r²SCAN+rVV10 run on Sn₅Te₄Se [I4/m] finished: density = 6.39 g/cm^3, decomposition energy (negative if stable) = 21 meV per atom, cohesive energy per atom = 3.31 eV/atom, DOS(EF) = 0.01 per eV per atom
r²SCAN+U run on Na₂ZrO₃ [C2/m], ISPIN = 1 finished: density = 4.13 g/cm^3; vs observed: Na2ZrO3 (C2/c): density 4 g/cm³
GGA-PBEsol run on Ir₄BeSi₂ [Pnma] finished: density = 15.78 g/cm^3, decomposition energy (negative if stable) = 32 meV per atom, DOS(EF) = 0.21 per eV per atom
GGA-PBEsol run on LaZnSi [P6̄m2] finished: density = 5.91 g/cm^3, decomposition energy (negative if stable) = 5 meV per atom, DOS(EF) = 0.91 per eV per atom
r²SCAN+U run on TiNbO₄ [I4₁md] finished: density = 4.97 g/cm^3, decomposition energy (negative if stable) = -11 meV per atom
r²SCAN+U run on VOF [P2₁/m] finished: density = 3.94 g/cm^3, decomposition energy (negative if stable) = 29 meV per atom; vs observed: VOF (rutile, P42/mnm): density 4.41 g/cm³ (X-ray density, X-ray cell)
r²SCAN+U run on Ac2Cu2O5 [Pbam] finished: density = 9.14 g/cm^3, decomposition energy (negative if stable) = -8 meV per atom
r²SCAN+rVV10 run on CdBe₄Te₅ [I4̄] finished: density = 5.32 g/cm^3, decomposition energy (negative if stable) = 23 meV per atom, cohesive energy per atom = 3.38 eV/atom
r2SCAN meta-GGA run on Ta8MoGa2Sn [P-3m1] finished: density = 14.29 g/cm^3, decomposition energy (negative if stable) = 262 meV per atom, cohesive energy per atom = 6.48 eV/atom, DOS(EF) = 1.00 per eV per atom
r²SCAN+rVV10 run on FeCrO₂(OH)₂ [R3m] finished: density = 4.07 g/cm^3, decomposition energy (negative if stable) = 51 meV per atom, cohesive energy per atom = 4.78 eV/atom
GGA-PBEsol run on Sc₇Ti₄N₁₂ [P1̄] finished: density = 4.50 g/cm^3, decomposition energy (negative if stable) = 46 meV per atom, DOS(EF) = 0.11 per eV per atom
r2SCAN meta-GGA run on Si₃C [P4̄m2] finished: density = 2.72 g/cm^3, decomposition energy (negative if stable) = 412 meV per atom, cohesive energy per atom = 5.14 eV/atom, DOS(EF) = 0.07 per eV per atom
r2SCAN meta-GGA run on α-Li₂O finished: density = 2.06 g/cm^3, decomposition energy (negative if stable) = -734 meV per atom, cohesive energy per atom = 3.97 eV/atom; vs observed: density 2013 kg/m³, or 2.013 g/cm³ (298 K), cohesive energy 279.7 kcal/mol (experimental atomization energy per formula unit)
GGA-PBEsol run on CaPd₂In [Fm3̄m] finished: density = 8.25 g/cm^3, decomposition energy (negative if stable) = 42 meV per atom, DOS(EF) = 0.49 per eV per atom
r²SCAN+rVV10 run on KCd₄P₃ [R3̄m] finished: density = 5.02 g/cm^3, decomposition energy (negative if stable) = -32 meV per atom, cohesive energy per atom = 2.40 eV/atom
r²SCAN+rVV10 run on SbOCl [R-3] finished: density = 4.01 g/cm^3, decomposition energy (negative if stable) = 37 meV per atom, cohesive energy per atom = 3.62 eV/atom; vs observed: SbOCl (P21/c): density 4.31 g/cm³ (directly measured density)
r2SCAN meta-GGA run on NaCd₂InS₄ [I4̄2m] finished: density = 3.92 g/cm^3, decomposition energy (negative if stable) = 31 meV per atom, cohesive energy per atom = 3.11 eV/atom
rev-vdW-DF2 run on CdZnS2 [R3m] finished: density = 4.47 g/cm^3, decomposition energy (negative if stable) = 29 meV per atom
r²SCAN+rVV10 run on K₂Sn₂O₃ [R32] finished: density = 4.16 g/cm^3, decomposition energy (negative if stable) = 8 meV per atom, cohesive energy per atom = 4.10 eV/atom; vs observed: K2Sn2O3 (rhombohedral, R-3m): density 3.98 g/cm³
r2SCAN meta-GGA run on RbAg₃Au₂ [Cmcm] finished: density = 9.23 g/cm^3, decomposition energy (negative if stable) = 69 meV per atom, cohesive energy per atom = 2.78 eV/atom, DOS(EF) = 0.18 per eV per atom
r2SCAN meta-GGA run on YTh₃In₂ [Fmm2] finished: density = 9.21 g/cm^3, decomposition energy (negative if stable) = 68 meV per atom, cohesive energy per atom = 4.74 eV/atom, DOS(EF) = 1.23 per eV per atom
r2SCAN meta-GGA run on AgO [Pm3̄n] finished: density = 7.91 g/cm^3, decomposition energy (negative if stable) = 37 meV per atom, cohesive energy per atom = 2.97 eV/atom, DOS(EF) = 0.66 per eV per atom; vs observed: AgO (P21/c): density 7.5 g/cm³ (298 K)
r²SCAN+rVV10 run on BaPr₃Cu₄ [P6̄m2] finished: density = 6.14 g/cm^3, decomposition energy (negative if stable) = 32 meV per atom, DOS(EF) = 0.66 per eV per atom
r²SCAN+rVV10 run on NaGeNbO₅ [P2₁/c] finished: density = 4.40 g/cm^3, decomposition energy (negative if stable) = 12 meV per atom, cohesive energy per atom = 5.72 eV/atom
r²SCAN+rVV10 run on MgGa2SnAs4 [I-42m] finished: density = 4.87 g/cm^3, decomposition energy (negative if stable) = 24 meV per atom, cohesive energy per atom = 3.35 eV/atom
r2SCAN meta-GGA run on La₂HfO₅ [Pnma] finished: density = 6.79 g/cm^3, decomposition energy (negative if stable) = 30 meV per atom, cohesive energy per atom = 7.32 eV/atom
r2SCAN meta-GGA run on HfNbONS₂ [P2₁] finished: density = 6.83 g/cm^3, decomposition energy (negative if stable) = 50 meV per atom, cohesive energy per atom = 6.30 eV/atom
r²SCAN+rVV10 run on fülöppite (Pb₃Sb₈S₁₅) finished: density = 5.11 g/cm^3, decomposition energy (negative if stable) = -1 meV per atom, cohesive energy per atom = 3.40 eV/atom; vs observed: density 5.23 g/cm³ (fülöppite, calculated from X-ray cell)
r²SCAN+rVV10 run on LiGa₆Si [Imm2] finished: density = 4.50 g/cm^3, decomposition energy (negative if stable) = 39 meV per atom, cohesive energy per atom = 3.16 eV/atom
r2SCAN meta-GGA run on Sr2Pb [C2/m] finished: density = 5.55 g/cm^3, decomposition energy (negative if stable) = 37 meV per atom, cohesive energy per atom = 2.82 eV/atom, DOS(EF) = 0.03 per eV per atom
optB86b-vdW run on alpha-CF₄ [C2/c] finished: density = 2.25 g/cm^3, decomposition energy (negative if stable) = -1079 meV per atom
r2SCAN meta-GGA run on ZrNb6 [R-3] finished: density = 8.26 g/cm^3, decomposition energy (negative if stable) = 53 meV per atom, cohesive energy per atom = 6.27 eV/atom, DOS(EF) = 1.47 per eV per atom